Simulation summary

At the r2SCAN+U level, RbFeSi₃O₈ (space group P1̄, no. 2) shows a calculated smallest direct gap of 3.68 eV.
At the HSE06 level, Rb₄H₄Te₂O₁₀·10H₂O (space group P1̄, no. 2) shows a calculated smallest direct gap of 5.21 eV, a calculated Eg (with SOC) of 5.20 eV and a calculated direct gap Eg,dir with spin-orbit coupling included of 5.22 eV.
According to HSE06, Li₂MnAsO₆ (space group C2, no. 5) has a calculated smallest direct gap of 0.32 eV.
According to HSE06, Sr₂VN₃ (space group Cmce, no. 64) has a calculated smallest direct gap of 2.48 eV and a calculated Eg (with SOC) of 2.48 eV.
According to HSE06, Cs2RbTlF6 (space group Fm-3m) has a calculated smallest direct gap of 6.11 eV, a calculated Eg (with SOC) of 5.70 eV and a calculated direct gap Eg,dir with spin-orbit coupling included of 6.09 eV.
According to HSE06, Zn₃(PO₄)₂·8H₂O (space group C2/m, no. 12) has a calculated smallest direct gap of 6.34 eV and a calculated Eg (with SOC) of 6.19 eV.
According to HSE06, MgZn₂P₂ (space group P3̄m1, no. 164) has a calculated smallest direct gap of 2.16 eV and a calculated Eg (with SOC) of 1.23 eV.
At the HSE06 level, TlV₂O₄(IO₃)₃ (space group Ima2, no. 46) shows a calculated smallest direct gap of 2.77 eV, a calculated Eg (with SOC) of 2.75 eV and a calculated direct gap Eg,dir with spin-orbit coupling included of 2.75 eV.
According to r2SCAN+rVV10, AuGaBrCl₃ (space group P1, no. 1) has a calculated smallest direct gap of 3.72 eV and a calculated Eg (with SOC) of 2.68 eV.
At the HSE06 level, Li₂MgIrO₄ (space group P2/m, no. 10) shows a calculated smallest direct gap of 1.17 eV.
According to HSE06, RbScVBr₆ (space group P3̄1c, no. 163) has a calculated smallest direct gap of 3.30 eV.
At the HSE06 level, Ce(CN₂)F (space group Cmcm, no. 63) shows a calculated smallest direct gap of 3.53 eV.
At the HSE06 level, AcCo₄O₈ (space group C2/m, no. 12) shows a calculated smallest direct gap of 2.54 eV and a calculated Eg (with SOC) of 2.28 eV.
At the HSE06 level, K₅AgO₂S (space group P4/mmm, no. 123) shows a calculated smallest direct gap of 3.01 eV and a calculated Eg (with SOC) of 2.89 eV.
According to HSE06, Tl₃Nd₂TbTe₆ (space group C2/m, no. 12) (remark: 4f levels left out) has a calculated smallest direct gap of 1.76 eV, a calculated Eg (with SOC) of 0.82 eV and a calculated direct gap Eg,dir with spin-orbit coupling included of 1.57 eV.
At the r2SCAN level, CsAmMo₂O₈ (space group Pccm, no. 49) shows a calculated smallest direct gap of 0.73 eV and a calculated Eg (with SOC) of 0.53 eV.